Computed values

* FeAlGe (I4mm): r2SCAN magnetic moment 0.00 μB/atom
* LaAcAl2O6 (P4/mmm): HSE06 E_f -3.42 eV/atom
* Ce4PdGa12 (Im-3m): r2SCAN ρ_calc 7.52 g/cm³, energy relative to the most stable decomposition products 26 meV/atom, E_coh 3.82 eV/atom, total density of states (TDOS) at E_F 0.58 per eV per atom
* Ta3V5O20 (P1, No. 1): r²SCAN+U (remark: without LO-TO splitting) highest Γ-point phonon frequency 1026 1/cm
* YRh4B4 (P42/nmc): anisotropic Eliashberg theory in PBEsol superconducting transition temperature from anisotropic Eliashberg theory 13.0 K [measured: superconducting temperature = 11.34 K]
* Cs6CdIn6Sn6 (R-3, No. 148): r2SCAN calculated smallest direct gap 0.90 eV
* Cs2SnBr2F2 (Pnma): r2SCAN B_0 11 GPa
* Ba3Pr4P5 (P-3m1): r²SCAN+rVV10 (remark: 4f moments left out; the magnetic order is undecided) magnetic moment 0.09 μB/atom
* BaNb3S6 (P-62m): r2SCAN B_0 62 GPa
* K2NiF4-type Sr2VO4: SCAN ρ_calc 5.31 g/cm³, total density of states (TDOS) at E_F 0.24 per eV per atom
* Fe3Al2B2 (Cmmm): r²SCAN+DMFT at 600 K with a fixed double counting sensitivity of the electrical resistivity to a factor-of-ten decrease in the assumed scattering rate 44 %, paramagnetic DMFT electronic thermal conductivity at 600 K 12.5 W/(m K)
* MgSb2I2 (P-3m1, No. 164), temperature: 600, bands: hse06, carriers: holes, doping: 19: perturbation theory (r²SCAN) electronic contribution to the dielectric constant as entered in AMSET 6.8
* Rb2Sn2O3 (P42/nnm, No. 134): r2SCAN E_f -1.57 eV/atom
* Zn2AlTaN4 (Pc, No. 7): HSE06 E_f -0.82 eV/atom
* Zn(OH)2·H2O(10-11) surface (R3, No. 146): r2SCAN surface energy per unit area 0.28 J m-2
* ScTiGaAl5 (P4/mmm, No. 123): r2SCAN shear modulus μ 73 GPa, Young's modulus E 176 GPa
* La2Cu3Al5 (P4mm, No. 99): r2SCAN B_0 88 GPa
* ZrGe (Cmcm), spin-orbit: if heavy: r2SCAN r2SCAN square-wire resistivity ρ (w = 8 nm, T = 300 K, any SOC correction included) 44.6 μΩ·cm
* Mo2SiP (P-6m2): r2SCAN shear modulus μ 129 GPa, Young's modulus E 323 GPa
* NaNi2O4 (P2/m, No. 10): r²SCAN+U shear modulus μ 43 GPa, Young's modulus E 113 GPa
* sulvanite-type Cu3NbTe4, temperature: 300: derived from AMSET without the carriers' screening of phonons (r²SCAN's bands fitted to HSE06's, with spin-orbit coupling), and from the phonons' Boltzmann equation (r²SCAN) n-type zT_max at 900 K with κ_lat extrapolated from 300 K 1.46
* CsRb2VTe4 (P212121, No. 19): r²SCAN+rVV10 V/N 41.4 Å^3/atom
* YPt2Be2(116) surface (I4/mmm, No. 139): LDA surface energy per unit area 1.98 J m-2
* PdBe4B (R3m, No. 160): r2SCAN V/N 8.5 Å^3/atom
* ordered W0.75Mo0.25S2 (P-6m2, No. 187): r²SCAN+rVV10 shear modulus μ 42 GPa, Young's modulus E 103 GPa
* Hf2CN (R-3m): the bands' velocities (r²SCAN, with PBEsol's spin-orbit correction) r2SCAN plasma energy including any spin-orbit correction 6.93 eV
* ordered Ta0.5Nb0.5Zn2Ga (P4/mmm, No. 123): r2SCAN B_0 144 GPa
* W9O22N2 (Cmmm, No. 65): PBEsol V/N 13.3 Å^3/atom
* Hf2CCl2 (P-3m1): r²SCAN+D4 B_0 53 GPa
* ordered K0.25Li0.75LuSiO4 (P1, No. 1): r²SCANh calculated smallest direct gap 6.08 eV, ρ_calc 5.48 g/cm³, energy relative to the most stable decomposition products 34 meV/atom
* MgZnAsI (P-3m1, No. 164): r2SCAN ρ_calc 4.80 g/cm³, energy relative to the most stable decomposition products 6 meV/atom, E_coh 2.55 eV/atom
* Ti3TaN4 (R-3m): r2SCAN ρ_calc 8.08 g/cm³, energy relative to the most stable decomposition products 81 meV/atom, E_coh 6.86 eV/atom, total density of states (TDOS) at E_F 0.42 per eV per atom